Calculated properties

gray antimony (Sb), substitutional lead (Pb_{Sb}), 3.12% Pb doping, -1% biaxial strain in the (0001) plane
functional: PBE
density of states within about 0.4 eV of the Fermi level: 0.253 states/eV per atom

Au3Ga3Sb2 [Pmm2, orthorhombic]
functional: PBEsol
density of states within about 0.4 eV of the Fermi level: 0.376 states/eV per atom

Bi2Sb2Se3Te3 [C2/m], (010) surface, 6.3 Å film
functional: MACE-MPA-0 (machine-learned potential)
surface energy: 0.37 J/m²

SnCdSeTe [R3m, rhombohedral]
functional: revPBE
density of states within about 0.4 eV of the Fermi level: 0.166 states/eV per atom

Ni3Sn-type Mg3Cd, (0001) surface, 10.1 Å thick layer
functional: PBEsol
work function: 3.88 eV

Nb2CSb MAX phase [P63/mmc]
functional: PBEsol
volume: 15.5 Å³ per atom

GeSi2 [P3m1, trigonal]
functional: PBEsol
calculated band gap: 0.44 eV

Hf2Ti3N5 [Immm], (001) surface, 22.9 Å film
functional: PBE
density of states within about 0.2 eV of the Fermi level: 0.457 states/eV per atom

diamond-cubic Ge [Fd-3m], (001) surface, 5.7 Å film, hydrogen-capped
functional: PBE0@PBE
calculated band gap: 3.45 eV

TiAsCl [P3m1, trigonal], freestanding sheet, 2L
functional: PBEsol
remark: doubtful
ionization potential: 5.07 eV

gallium sesquitelluride (Ga2Te3) [Cc, monoclinic]
functional: LDA
volume: 29.4 Å³ per atom

BaFe2PAs [I4mm], (100) surface, 7.7 Å film
functional: WC
remark: doubtful
density of states within about 0.2 eV of the Fermi level: 1.521 states/eV per atom